Formula; System; Functional; Remark; Overall reaction energy ΔE (isolated reactants → isolated products) [eV]; ΔE_rxn from separated reactants to products still adsorbed on the surface [eV]; Gaseous product desorption energy [eV]
α-cristobalite SiO2(101) slab with 4.9 single Si–OH groups per square nanometer of surface; "reaction O-GeI3* + H → O-GeI2* + HI (ligand's removal by a hydrogen atom; following O-H* + GeI4 → O-GeI3* + HI; the grafted Ge is bonded to one O of the surface), 1.63 nm² cell"; HSE06-D3(BJ)//r²SCAN+rVV10; not checked against measurements; -0.51; -0.94; 0.44